DFT results

Li3Sc3Ni2Sn3 (Imm2) by r2SCAN => DOS(E_F)/(mean DOS on the emptier side) 0.50, average density of states on the emptier side 0.37 per eV per atom
hexagonal Co3HfB2 (P6/mmm, hexagonal) by r2SCAN => DOS(E_F)/(mean DOS on the emptier side) 0.53, average density of states on the emptier side 0.62 per eV per atom